DFT results

r2SCAN+U run on Zn2Mn9O13 (P-1) finished: conduction-band effective mass along the [1−10] axis = 0.97 m_e, effective electron mass at 29° to the [110] direction = 44 m_e
r2SCAN run on K2SrPuO4 (P2/m) finished: volume per atom = 17.4 Å³/atom
r2SCAN run on Li2MgHg4Cd (R-3m) finished: imaginary part of the interband dielectric function at 3 eV = 3.4, imaginary part of the interband dielectric function at 5 eV = 2.2
r2SCAN shifted to the HSE06 gap run on Cs3Sm(PO4)2 (P-3m1) finished: index of refraction at 589 nm for light polarized perpendicular to the c-axis = 1.70, refractive index nc at 589 nm = 1.67